With r²SCAN, we obtain for AgF6KPt in P312 (remark: doubtful) a mean electron mass of 4.86 m_e.